DFT results

| crystal | symmetry | case | functional | remark | Arrhenius activation energy at 300 °C of the net-transport (not tracer) diffusivity of Si (along c) [eV] | log10 of the net-transport (not tracer) diffusivity of Si in cm²/s at 100 °C (along c) | log10 of the net-transport (not tracer) diffusivity of Si in cm²/s at 300 °C (along c) | log10 of the net-transport (not tracer) diffusivity of Si in cm²/s at 400 °C (along c) |
|---|---|---|---|---|---|---|---|---|
| TiSi2 | Cmcm | 0.2 at.% excess Si | RPBE + transition-state theory with r2SCAN vibrations | the same calculation in r2SCAN missed its lab check on diffusion in compounds; leaves out a mechanism that could be faster; a lower path may exist | 1.47 | -21.2 | -14.2 | -12.3 |